DFT-r2SCAN predicts that Cu16Gd15O48Sc(10-14) (No. 146) has a γ_surf of 1.19 J/m^2.
DFT-r2SCAN gives normal spinel Ga2MgO4(110) a γ_surf of 1.67 J/m^2.
DFT-r2SCAN predicts that BiNi2Y5(105) (No. 140) (NSP calculation) has a γ_surf of 0.99 J/m^2.
DFT-r2SCAN gives CeMg2Si2-type As2BaPd2(103) a γ_surf of 0.75 J/m^2.
DFT-r2SCAN predicts that the (111) surface of Nb4NiSi (P4/mcc) (no spin) has a γ_surf of 2.63 J/m^2.
DFT-r2SCAN predicts that the (100) surface of A15 Ta3Au (Pm-3n) has a γ_surf of 2.57 J/m^2.
DFT-r2SCAN gives GaN27Sc18Y8(10-11) (No. 156) a γ_surf of 1.62 J/m^2.
DFT-r2SCAN predicts that AlCdCuTe3(010) (No. 8) has a γ_surf of 0.33 J/m^2.
DFT-r2SCAN gives BiLu8O24Y7(20-21) (No. 164) a γ_surf of 1.40 J/m^2.
DFT-r2SCAN gives I3O9Tl2(100) (No. 2) a γ_surf of 0.30 J/m^2.
DFT-r2SCAN predicts that Al6TiW(110) (No. 123) has a γ_surf of 1.80 J/m^2.
r²SCAN+rVV10 predicts that LiO3Re(0001) (No. 161) has a γ_surf of 1.51 J/m^2.
RPBE gives Au5Pd3(111) (No. 65) a γ_surf of 0.88 J/m^2.
r²SCAN+rVV10 gives the (100) surface of Cs2CO3 (P21/c) a γ_surf of 0.25 J/m^2.
DFT-r2SCAN gives the (100) surface of CoNi2AlSi5 (C2/c) (no spin) a γ_surf of 1.69 J/m^2.
r²SCAN+rVV10 predicts that Ag2GeS3TeZn(11-2) (No. 8) has a γ_surf of 0.56 J/m^2.